Formula; Case; Functional; Remark; Minimum segregation energy over all sites, relative to a substitutional site in bulk IrAl (negative if bound) [eV]
substitutional P on the Ir site at the Σ3 (112)[1-10] symmetric tilt grain boundary of CsCl-type IrAl; solute concentration at the boundary of 1 atom/0.88 nm²; RPBE; not checked against measurements; -0.92